Calculated properties

- F⁻-mediated splitting of Sc(OH)2(H2O)-NHSc(OH)2(H2O) (ScN model cluster) at its Sc–N bond under aqueous conditions, 3 additional explicit H₂O, etchant at 1 mol L⁻¹, path starting with binding of the new group at the metal center: LC-ωPBE-D3(BJ)/SMD//B3LYP-D4 (remark: this method missed its lab check; includes the metal's uptake of water; the metal may hold too few waters; forms with a further bridge, which can be much lower, were left out) reactant-complex free energy at 25 °C, referenced to the free reactants -37.1 kJ/mol, ΔG of TS1 for Sc-F bond formation at 25 °C with respect to the separate reactants -3.8 kJ/mol, Gibbs free energy of the product complex relative to the separated reactants at 25 °C -126.8 kJ/mol
- Si-Si bond of SiHF-Si on an edge of an H-terminated ten-atom silicon cluster (a (100) surface model), oxidized by H2O2 in the presence of NH3 in water, 3 more explicit waters, c(etchant) = 1 mol/L, etchant preassembled, oxidation in multiple steps: ωB97M-V/C-PCM//B3LYP-D4 (remark: this method missed its lab check) reactant-complex free energy at 25 °C, referenced to the free reactants 21.9 kJ/mol, free energy ΔG of the reaction intermediate referenced to infinitely separated reactants (adduct, 25 °C) 5.1 kJ/mol, ΔG‡ of TS2 for Si–O formation with Si–Si cleavage, O–O cleavage and H transfer at 25 °C, measured from the separated reactants 28.5 kJ/mol, Gibbs free energy of the product complex relative to the separated reactants at 25 °C -493.1 kJ/mol
- the aqueous cleavage of the Si-H bond of SiH(CH3)2-H (a cluster model of hydrogen-rich SiC or SiCO) by water, 3 further explicit waters, in pure water, direct path with no adduct: DLPNO-CCSD(T)/CBS//B3LYP-D4 plus ωB97M-V/SMD solvation (remark: this method missed its lab check) reactant-complex free energy at 25 °C, referenced to the free reactants 23.1 kJ/mol, Gibbs free energy of activation for Si–O bond formation, Si–H bond cleavage and 4 H transfers at 25 °C relative to the separated reactants 164.2 kJ/mol, Gibbs free energy of the product complex relative to the separated reactants at 25 °C -55.0 kJ/mol
- Si(OH)3-H Si-H oxidation by H2O2 with NH3, aqueous, 3 more explicit waters, c(etchant) = 1 mol/L, etchant preassembled, oxidation in multiple steps: ωB97M-V/SMD//B3LYP-D4 (remark: this method missed its lab check) reactant-complex free energy at 25 °C, referenced to the free reactants 14.5 kJ/mol, ΔG of TS1 for Si-O bond formation at 25 °C with respect to the separate reactants 50.0 kJ/mol, free energy ΔG of the reaction intermediate referenced to infinitely separated reactants (adduct, 25 °C) 31.3 kJ/mol, Gibbs free energy of the product complex relative to the separated reactants at 25 °C -423.1 kJ/mol
- oxidative attack of H2O2 on the Si–Ge bond of the SiH2(GeH3)–GeH3 cluster model of SiGe in water, cluster-continuum, 1 added explicit waters, etchant at 1 M, single-step oxidative path: LC-ωPBE-D3(BJ)/SMD//B3LYP-D4 (remark: this method missed its lab check) reactant-complex free energy at 25 °C, referenced to the free reactants 28.7 kJ/mol, Gibbs free energy of the transition state (Si–O and Ge–O formation, Si–Ge and O–O cleavage) relative to the separated reactants at 25 °C 149.7 kJ/mol, Gibbs free energy of the product complex relative to the separated reactants at 25 °C -391.7 kJ/mol
- hydrolytic cleavage of the silicon–germanium bond of the SiGe model compound SiH(GeH3)(OH)-GeH3 facilitated by aqueous H3PO4, extra explicit H2O: 3, etchant: 1 mol/L, pathway: direct, no adduct: ωB97M-V/C-PCM//B3LYP-D4 (remark: this method missed its lab check) reactant-complex free energy at 25 °C, referenced to the free reactants 18.8 kJ/mol, Gibbs free energy of the first transition state (Si–O formation, Si–Ge cleavage and H transfer) relative to the separated reactants at 25 °C 101.6 kJ/mol, Gibbs free energy change from the separated reactants to the bond-cleaved intermediate bearing a new group on the central atom at 25 °C 87.1 kJ/mol, relative Gibbs energy of TS2 (2 H transfers, 25 °C, separated reactants = 0) 87.6 kJ/mol, Gibbs free energy of the product complex relative to the separated reactants at 25 °C -52.6 kJ/mol
- Si(NH2)F2-N(SiH3)2 + 2 HF reaction in water (Si–N cleavage, silicon nitride cluster model), 3 additional explicit water molecules, 1 M preassociated etchant, associative pathway: PBE0-D3(BJ)/SMD//B3LYP-D4 (remark: this method missed its lab check) reactant-complex free energy at 25 °C, referenced to the free reactants 31.9 kJ/mol, Gibbs free energy at 25 °C of adduct intermediate Int1 referenced to the infinitely separated reactants -28.2 kJ/mol, G(TS2) − G(separated reactants) for the Si–F bond-forming and H-transfer step at 25 °C -15.6 kJ/mol, Gibbs free energy of the second intermediate (adduct) relative to the separated reactants at 25 °C -43.9 kJ/mol, relative free energy of TS3 (2 H transfers, 25 °C, isolated reactants = 0) -38.0 kJ/mol, Gibbs free energy of the third intermediate (adduct) relative to the separated reactants at 25 °C -81.8 kJ/mol
- cleavage of the Si-C bond in Si(OH)3-C6H5 by aqueous OH⁻, a cluster model for as-deposited and plasma-treated low-k dielectrics, with 3 extra explicit water molecules and 1 M etchant, via an associative route: PBE0-D3(BJ)/SMD//B3LYP-D4 (remark: this method missed its lab check) reactant-complex free energy at 25 °C, referenced to the free reactants -14.1 kJ/mol, ΔG of TS1 for Si-O bond formation at 25 °C with respect to the separate reactants 41.8 kJ/mol, free energy ΔG of the reaction intermediate referenced to infinitely separated reactants (adduct, 25 °C) 25.2 kJ/mol, Gibbs free energy of TS2 (Si–C bond cleavage with H transfer) relative to the separated reactants at 25 °C 107.2 kJ/mol, Gibbs free energy of the product complex relative to the separated reactants at 25 °C -103.0 kJ/mol
- HF2⁻ attack on the Si-Si bond of Si(NH2)3-SiH3 in water (cluster model of silicon-rich silicon nitride), with 3 extra explicit water molecules and 1 M etchant, via an associative route: LC-ωPBE-D3(BJ)/SMD//B3LYP-D4 (remark: this method missed its lab check) reactant-complex free energy at 25 °C, referenced to the free reactants 21.8 kJ/mol, ΔG of TS1 for Si-F bond formation at 25 °C with respect to the separate reactants 31.2 kJ/mol, Gibbs free energy at 25 °C of adduct intermediate Int1 referenced to the infinitely separated reactants -19.6 kJ/mol, ΔG of TS2 vs. separated reactants (Si–F formation, 25 °C) 47.5 kJ/mol, Gibbs free energy of the second intermediate (adduct) relative to the separated reactants at 25 °C 16.3 kJ/mol, relative free energy of TS3 with respect to the isolated reactants (Si-Si bond scission, at 25 °C) 52.2 kJ/mol
- Si–O bond cleavage in Si(OSiH3)(OH)2-OSiH3 (a cluster model of SiO2) by HF2⁻ in aqueous solution, 1 additional explicit water molecule(s), etchant 1 mol/L, associative pathway: ωB97M-V/SMD//B3LYP-D4 (remark: this method missed its lab check; with so few waters the separated reactants lie too high, so the etchant seems too reactive) reactant-complex free energy at 25 °C, referenced to the free reactants 8.8 kJ/mol, ΔG of TS1 for Si-F bond formation at 25 °C with respect to the separate reactants 38.2 kJ/mol, free energy ΔG of the reaction intermediate referenced to infinitely separated reactants (adduct, 25 °C) 26.1 kJ/mol, G_rel of transition state 2 (H transfer and Si–O bond rupture, 25 °C, zero at the isolated reactants) 35.8 kJ/mol, Gibbs free energy of the product complex relative to the separated reactants at 25 °C 11.4 kJ/mol
- the aqueous cleavage of the Si-N bond of Si(OH)2F-NHSiH3 (a cluster model of silicon nitride) by water (helped by NH3), 3 further explicit waters, etchant at 1 mol/L, associative path: ωB97M-V/SMD//B3LYP-D4 (remark: this method missed its lab check) reactant-complex free energy at 25 °C, referenced to the free reactants 10.0 kJ/mol, G(TS1) − G(separated reactants) for Si–O bond formation with H transfer at 25 °C 36.4 kJ/mol, Gibbs free energy at 25 °C of adduct intermediate Int1 referenced to the infinitely separated reactants 12.1 kJ/mol, free energy of the hydrogen-transfer transition state TS2 with respect to the isolated reactants at 25 °C 26.8 kJ/mol, Gibbs free energy of the second intermediate (adduct) relative to the separated reactants at 25 °C 7.0 kJ/mol, TS3 free energy vs. free reactants (Si-N bond rupture, 25 °C) 13.3 kJ/mol
- the aqueous oxidation of the Si-P bond of SiH2(OH)-PH2 (a cluster model of phosphorus-doped silicon) by H2O2 with NH3, 3 further explicit waters, etchant at 1 mol/L, its parts already together, multistep oxidation: PBE0-D3(BJ)/SMD//B3LYP-D4 (remark: this method missed its lab check) reactant-complex free energy at 25 °C, referenced to the free reactants 8.9 kJ/mol, ΔG of TS1 for Si-O bond formation at 25 °C with respect to the separate reactants 51.8 kJ/mol, free energy ΔG of the reaction intermediate referenced to infinitely separated reactants (adduct, 25 °C) 29.1 kJ/mol, Gibbs free energy change from the free reactants to the second transition state (P–O bond forms as the Si–P and O–O bonds break and hydrogen is transferred) at 25 °C 45.5 kJ/mol, Gibbs free energy of the product complex relative to the separated reactants at 25 °C -356.0 kJ/mol
- Sc–N bond cleavage in Sc(OH)F(H2O)-NHSc(OH)2(H2O) (a cluster model of ScN) by OH⁻ in aqueous solution, 3 more waters included explicitly, 1 mol dm⁻³ etchant, proceeds by hydrolysis: PBE0-D3(BJ)/SMD//B3LYP-D4 (remark: this method missed its lab check; includes the metal's uptake of water; the metal may hold too few waters; forms with a further bridge, which can be much lower, were left out) reactant-complex free energy at 25 °C, referenced to the free reactants -74.8 kJ/mol, ΔG(TS) relative to separated reactants (Sc–N bond breaking, H transfer, 25 °C) -26.2 kJ/mol, Gibbs free energy of the product complex relative to the separated reactants at 25 °C -128.7 kJ/mol
- Si–O bond cleavage in Si(CH2Cl)(CH3)2-OSiH3 (silylated oxide or low-k film cluster model) by HF2⁻ in aqueous solution, with 3 extra explicit water molecules and 1 M etchant, via an associative route: PBE0-D3(BJ)/SMD//B3LYP-D4 (remark: this method missed its lab check) reactant-complex free energy at 25 °C, referenced to the free reactants 29.6 kJ/mol, free energy of TS1 with respect to the isolated reactants at 25 °C (Si–F formation with 2 H transfers) 82.9 kJ/mol, free energy ΔG of the reaction intermediate referenced to infinitely separated reactants (adduct, 25 °C) 79.4 kJ/mol, Gibbs free energy of the product complex relative to the separated reactants at 25 °C 35.9 kJ/mol
- oxidation of the Si-C bond of Si(OH)2F-CH3, a molecular model of low-k SiOCH, by H2O2 with added F⁻ ion in aqueous solution, 3 more explicit waters, c(etchant) = 1 mol/L, etchant preassembled, oxidation in multiple steps: PBE0-D3(BJ)/SMD//B3LYP-D4 (remark: this method missed its lab check) reactant-complex free energy at 25 °C, referenced to the free reactants -1.8 kJ/mol, free energy of TS1 with respect to the isolated reactants at 25 °C (Si–O formation with 2 H transfers) 56.2 kJ/mol, free energy ΔG of the reaction intermediate referenced to infinitely separated reactants (adduct, 25 °C) 54.4 kJ/mol, ΔG‡_TS2 vs. infinitely separated reactants, C-O formation, Si-C and O-O scission, H transfer, 25 °C 127.3 kJ/mol, Gibbs free energy of the product complex relative to the separated reactants at 25 °C -325.1 kJ/mol
- cleavage of the Si-H bond of Si(GeH3)3-H (a cluster model of SiGe) by OH⁻ with N(CH3)4⁺ in aqueous solution, 3 additional explicit water molecules, 1 M preassociated etchant, associative pathway: ωB97M-V/SMD//B3LYP-D4 (remark: this method missed its lab check) reactant-complex free energy at 25 °C, referenced to the free reactants 20.9 kJ/mol, ΔG of TS1 for Si-O bond formation at 25 °C with respect to the separate reactants 46.2 kJ/mol, free energy ΔG of the reaction intermediate referenced to infinitely separated reactants (adduct, 25 °C) 21.3 kJ/mol, free energy of the Si–H cleavage/H-transfer transition state TS2 at 25 °C relative to the reactants at infinite separation 81.4 kJ/mol, Gibbs free energy of the product complex relative to the separated reactants at 25 °C -62.8 kJ/mol